Calculated properties

According to HSE06, Pd_Cu (site 3 of 3) in triclinic Cu2C3S3 [P-1] (1 of 8 replaced) (remark: doubtful: it relaxed to a cell whose proportions differ from the given one's by over 8%) has a ΔE_sub of -0.26 eV.
At the N12 level, a neutral Rh-on-Pd antisite in RhPdCuAl [F-43m] (32-atom cell, from the pure elements) shows a formation energy of 0.35 eV.
At the PBEsol level, tetragonal HfZr2C3 [I4/mmm] shows a ΔEf of -0.96 eV per atom.
According to r2SCAN, Co_Ta in cubic Laves phase TaCr2 (1 of 8 replaced) has a unit-cell parameter a of 6.856 Å, a doped-site bond distance d_avg, averaged over the 16 nearest neighbours of 2.844 Å and a lattice volume change on a per-atom basis of -1.625 %.
At the HISS level, orthorhombic Fe3RuCo2Ni2 [Fmm2] shows a calculated electronic band gap of 0.00 eV.
According to MS-B86bl, a slab cut parallel to the (10-11) plane of IrRh2In4 (slab thickness of about 8 Å, indexed in the ordered cell, In atoms nearest the surface replaced with Ga) has a calculated electronic band gap of 0.00 eV.
According to vdW-DF-cx, the (100) surface of HfCoSi3 [Cmmm] (3.8 Å film) has a calculated electronic band gap of 0.00 eV.
At the rVV10 level, trigonal PoBiBr [P3m1] shows a CBM effective mass of 0.11 m_0.
At the r2SCAN+rVV10 level, hexagonal W2Cr2CN3 [P-6m2] shows a ΔEf of -0.30 eV per atom.
At the r2SCAN level, P_C in a sheet of Sc4C2F3 (1 of 8 replaced) shows a unit-cell parameter a of 3.333 Å, a vertical height h between the lowest and highest atoms of 10.42 Å, a doped-site bond distance d_avg, averaged over the 6 nearest neighbours of 2.425 Å and a relative change in area per atom of 3.002 %.
According to HSE12s, hexagonal NbMnAs(10-10) surface [P-62m] (11.1 Å slab) (remark: not the ground state) has a calculated electronic band gap of 0.00 eV.
At the PBEsol level, V_Ti^× in trigonal NbTi2C3 [P-3m1] (24-atom supercell, referenced to the pure elements) shows a formation energy of 8.17 eV.
At the PBEsol+DMFT level, Bi_Se (next to 1 Ca, 4 Mg and 1 Mn) in orthorhombic CaMg2MnSe4 [Fmmm] (1 of 16 replaced) shows a long-time d-shell moment in the paramagnet (maximum over sites) of 4.815 Bohr magnetons and a largest instantaneous d-electron local moment of 4.833 Bohr magnetons.
At the r2SCAN level, tetragonal VWSn(101) surface [I4/mmm] (6.2 Å slab) shows a D(E) averaged from about 0.2 eV below to about 0.2 eV above EF of 0.853 states/eV per atom.
At the vdW-DF-cx level, In_Al in hexagonal SrNi3Al2 [P6/mmm] (1 of 12 replaced) (remark: doubtful: it includes the strain energy of another functional's geometry) shows a ΔE_sub of 1.00 eV.
At the HSE06 level, O_S (next to 1 Ga, 1 Mg and 2 Sc) in orthorhombic MgScGaS4 [Imma] (1 of 16 replaced) shows a calculated largest spacing between adjacent energy levels near the Fermi level of 1.433 eV and a calculated ε(lowest unoccupied) − ε(highest occupied) of 1.433 eV.
At the optB88-vdW level, cubic Cs2SeCl6(110) surface [Fm-3m] (3.6 Å slab) shows an electron affinity (EA) of 3.43 eV.
According to PBEsol, orthorhombic Ti2VO6 [Pnnm] (remark: without LO-TO splitting) has a highest-frequency Γ mode without LO–TO splitting of 715 1/cm.
According to r2SCAN+SOC, K2PdTe2 [Cmc21] has a mh* (harmonic average over directions) of 1.337 m_0.
According to PBEsol, C substituting for P (8-fold site) in La2Cu2P3 [P-1] (1 in 12) has a D(E) averaged from about 0.4 eV below to about 0.4 eV above EF of 0.309 states/eV per atom.
According to r2SCAN, V_Au^× in monoclinic Rb4Au2O [C2/m] (35-atom supercell, referenced to the pure elements) has a formation energy of 0.62 eV.
According to PET-OMAD-S (machine-learned potential), Ca substituting for Mg in Mg2In9Sn [P4/mmm] (1 in 4) has a ΔE_sub of -1.09 eV.
According to PET-OMat-S (machine-learned potential), a neutral Hf interstitial in Mg3Hf3Zr [P63/m] (28-atom cell, from the pure elements) has a formation energy of 2.36 eV.
According to r2SCAN, orthorhombic Ga2O3(100) surface [Pbcn] (11.0 Å slab) has an ionization potential of 6.79 eV.